DFT results

We ran RPBE//rev-vdW-DF2 on the reaction MoO2Br2* → MoO2Br* + Br* on Si-terminated hexagonal MoSi2(10-11) (remark: this method puts whole depositions too far uphill; the surface itself rearranges) and found that its reaction energy (each species adsorbed separately) is -0.49 eV.
When gaseous CdI (name: cadmium monoiodide) is calculated with ωB97M-V//ωB97X-D3(BJ), the change in the cation's energy on relaxing from the neutral's geometry is -0.04 eV and the change in the anion's energy on relaxing from the neutral's geometry is -0.34 eV.
We ran harmonic transition-state theory on rev-vdW-DF2 on the reaction Al(N(CH3)2)(Me-amd)* → Al(N(CH3)2)* + Me-amd* on Al/Sc-terminated Al3Sc(111) (Me-amd: N,N'-dimethylacetamidinate) (remark: this method missed its lab check on barriers; DFT didn't follow the whole path) and found that its log10 of the forward rate constant in s⁻¹ (200 °C) is 1.3, its log10 of the forward rate constant in s⁻¹ (300 °C) is 3.0, its log10 of the forward rate constant in s⁻¹ (400 °C) is 4.2 and its log10 of the backward rate constant in s⁻¹ (300 °C, per site at unit coverages) is 7.5.
We ran transition-state theory on optB88-vdW//r²SCAN+rVV10 on (dimethylamino)trimethylsilane adsorbed on AlN(0001) with 75% of the surface Al atoms bearing NH2 and 25% bearing NH3 (1.00 nm² surface unit cell, gas-phase pressure of 10 Pa) (remark: not checked against measurements; the polar slab has an unscreened field) and found that its log10 of the equilibrium fractional coverage by the intact molecule, ignoring reactions (250 °C) is -6.8.
We ran rev-vdW-DF2//r²SCAN+rVV10 on a neutral Ga atom on Si's site in Cl-terminated Si(110) (1.25 nm² surface cell) (remark: r2SCAN+rVV10 missed its lab check; includes the strain of a crowded layer) and found that its segregation energy from the sixth atomic layer to the top atomic layer (negative if favourable) is 0.07 eV, its segregation energy from the sixth atomic layer to the second atomic layer (negative if favourable) is -0.01 eV, its segregation energy from the sixth atomic layer to the third atomic layer (negative if favourable) is -0.05 eV, its segregation energy from the sixth atomic layer to the fourth atomic layer (negative if favourable) is -0.06 eV and its segregation energy from the sixth atomic layer to the top atomic layer, with that site's Cl gone to the gas as ½ Cl2 (negative if favourable) is 0.98 eV.
When a C atom (bonded to 2 O and C) of intact adsorbed acetic acid on amorphous InGaZnO4 bearing 6.9 OH groups per square nanometer (surface coverage 0.86 nm⁻²) is calculated with PBEsol ΔSCF on r²SCAN+rVV10 geometries (remark: its lab check passed, but had no case like this; one small patch, and a learned potential made the glass; the surface is metastable, as it has a lower form; less sure, as electrons probably drifted into a level that the hole pulls down), the core-level C 1s binding energy (from the vacuum level of the adsorbate-free surface, calibrated to one measured line) is 293.83 eV.
We ran ωB97M-V//ωB97X-D3(BJ) on gaseous AlCl2(NiPr2) (name: dichloro(diisopropylamido)aluminium) and found that its N 2p share of the orbital emptied by vertical ionization is 70 %, its C 2p share of the orbital emptied by vertical ionization is 15 %, its Al 3p share of the orbital emptied by vertical ionization is 5 % and its root-mean-square radius of the orbital emptied by vertical ionization is 1.6 Å.
We ran PBE0-D3(BJ)//ωB97X-D3(BJ) on the gas-phase dissociative ionization e⁻ + Mg(vinyl)Cl → Mg(vinyl) + Cl⁺ + 2 e⁻ (remark: not checked against measurements) and found that its thermochemical threshold energy at 0 K is 17.72 eV.
When N trapped at a vacancy of Si in NiSi (#62) (N with 2 Si and 2 Ni neighbors, one Ni leaving its site to form the antisite Ni_Si, incl. vacancy formation, μ_N from N2(g), μ_Si from pure Si) is calculated with r²SCAN+rVV10 on rescaled r²SCAN geometries (remark: not checked against measurements), the solution energy (without zero-point energy) is 2.85 eV and the solution energy (with zero-point energy from r2SCAN) is 2.89 eV.
When H_i defect in amorphous In-Ga oxide, cation ratio In:Ga = 2:1 (structure 3, 180 atoms per cell, E_F = E_C, μ = ½E(H2)) is calculated with DFT-r2SCAN (remark: a learned potential made the glass; not checked against measurements), the formation energy at the most stable site (charge +1) is -1.50 eV and the formation energy at the most stable site (charge -1, counting only the hydride at -1) is 1.18 eV.
When a C atom (in C2H3O; bonded to 3 H and C) of reacted acetic acid (split into C2H3O (on Ir and O) and OH (on Ir)) on Ir(111)-(2×2) with 0.25 ML of O in fcc sites (surface coverage 0.98 nm⁻²) is calculated with RPBE ΔSCF on r²SCAN+rVV10 geometries (remark: not checked against measurements; other products may be lower), the core-level C 1s binding-energy shift (relative to C bonded to 3 H and C in gaseous AcOH, after adding the adsorbate-free surface's work function) is -1.29 eV.
We ran scalar-relativistic MP2 on a single gas-phase pair of neutral Ni and W atoms (energies in the center-of-mass system, collision at zero impact parameter, lowest state found) (remark: not checked against measurements; lacks spin-orbit coupling, which matters here; less sure, as one determinant describes the pair poorly) and found that its distance of closest approach (at 100 eV) is 1.053 Å.
When acetylacetone (enol) adsorbed on hydroxylated β-Ga2O3(010), with 5.8 terminal OH and 5.8 bridging OH per nm² (coverage 0.73 per nm², intact) is calculated with ωB97M-V//r²SCAN+rVV10 (remark: not checked against measurements; at best metastable, as a reacted form is lower in r2SCAN+rVV10), the adsorption energy (negative if bound) is -1.22 eV.
When LaNi9Si2 (#141) (DFT-r2SCAN optimised crystal structure) is calculated with r²SCAN + SOC + Boltzmann transport with a constant mean free path (remark: the same calculation in r2SCAN missed its lab check; so anisotropic that a polycrystal's value can lie far from the mean), the ordinary weak-field Hall coefficient at 295 K (negative if electron-like) (field along a) is 1.33 ×10⁻¹⁰ m³/C, the ordinary weak-field Hall coefficient at 295 K (negative if electron-like) (field along c) is -2.94 ×10⁻¹⁰ m³/C and the ordinary weak-field Hall coefficient at 295 K (negative if electron-like) (averaged over directions) is -0.090 ×10⁻¹⁰ m³/C.
When the band of the scissor of CH2 bonded to C and Zn (one mode per cell) at the reacting site after the step O-H* + ZnEt2 → O-ZnEt* + C2H6 on hydroxyl-terminated monoclinic HfO2(-111) with 2.3 terminal and 2.3 bridged OH per nm² (cell area 1.3 nm²) is calculated with rev-vdW-DF2 (remark: such values missed their lab check in r2SCAN+rVV10; the product may have lower forms), the harmonic wavenumber is 1408 cm-1.
We ran ωB97M-V//ωB97X-D3(BJ) on the gas-phase electron-impact dissociative ionization RhH(CO)2 + e⁻ → CO⁺ + RhH(CO) + 2e⁻ (remark: not checked against measurements) and found that its thermochemical threshold energy at 0 K is 15.74 eV.
When the gas-phase reaction GeHEt3 → GeEt3 + H is calculated with a collision-limit estimate on PBE0-D3(BJ) (remark: not checked against measurements), the log10 of an upper bound on the high-pressure rate constant in s⁻¹ (200 °C) is -21.0, the log10 of an upper bound on the high-pressure rate constant in s⁻¹ (300 °C) is -14.4 and the log10 of an upper bound on the high-pressure rate constant in s⁻¹ (400 °C) is -9.7.
When a vacancy on N's site in hexagonal GaN (charge state +1, free-carrier scattering neglected, defect concentration 1 × 10²⁰ cm⁻³, directionally averaged) is calculated with PBEsol (partly with r²SCAN force constants) + T-matrix and Boltzmann transport (remark: the same calculation in r2SCAN missed its lab check on dopants that give free carriers; the defect's scattering is probably a little low; a lower structure may have been missed; this charge state may not be the stable one), the reduction of the lattice thermal conductivity at 300 K is 60 % and the added thermal resistivity at 300 K is 6.7 m K/kW.
We ran optB88-vdW on rev-vdW-DF2 geometries on an ordered monolayer of the sulfonic acid C6H6O3S (R-SO3H → RSO3* + ½ H2, R = phenyl) on bare W(110) (4.72 molecules per nm², 2 per cell) (remark: not checked against measurements; noisy by about 0.05 eV) and found that its work function of the uncoated surface is 5.05 eV.
When the reaction O-H* + MoO2Cl2 → O-MoO2Cl* + HCl at a full inhibitor layer of butylphosphonic acid (bound by BuPO3H2 + OH* → PC4H10O3* + H2O; 5.4 per nm²), less one molecule per cell, on amorphous Al2O3 surface bearing 7.2 OH groups per nm² (1.11 nm² supercell) is calculated with r²SCAN+rVV10 (remark: one patch of a glass that a learned potential made; the reference layer relaxed to a lower form; the slab has a lower form), the reacting H-Cl distance at the transition state is 1.33 Å, the reacting Mo-O distance at the transition state is 1.96 Å, the reacting O-H distance at the transition state is 1.75 Å and the reacting Mo-Cl distance at the transition state is 2.96 Å.
When a free-standing (111) slab of polar orthorhombic (Pca21) Hf0.5Zr0.5O2 with 5 cation layers (polar c axis, alternating Hf and Zr planes, 1×2 supercell, 3 OH⁻ adsorbed on the positive surface and 3 H⁺ on the negative surface per 91 Å² cell) is calculated with LDA on r²SCAN+rVV10 geometries (remark: not checked against measurements), the energy of the crystal that it was cut from relative to the bulk monoclinic (P21/c) phase is 43.3 meV per cation.
We ran scalar-relativistic r²SCAN on a single gas-phase pair of neutral K and Ag atoms (lowest electronic state found, positive when Ag carries the partial positive charge) and found that its dipole moment (2 Å apart) is -6.30 D, its dipole moment (2.2 Å apart) is -6.61 D and its dipole moment (2.4 Å apart) is -6.97 D.
When a rearranged form of amorphous Si3N4 with F and NH, after replacing 5.2 N per nm² by 3 F each (1.16 nm² surface cell) is calculated with r²SCAN+rVV10 (remark: a rebuilt layer, which a real surface needn't reach; from a provisional projection; one patch of a glass that a learned potential made), the mean ICOHP of the intact back bonds to N before the modification (lifted surface Si bonded to 2 F of the added atoms) is -8.30 eV and the mean ICOHP of the intact back bonds to N after the modification (lifted surface Si bonded to 2 F of the added atoms) is -8.38 eV.
We ran DFT-HSE06 on Sb on the In site in wurtzite InN (charge state +2) and found that its distance from Sb to N (the 4 nearest N) is 2.02 Å and its stretching force constant between Sb and N (the 4 nearest N) is 12.7 eV/Å².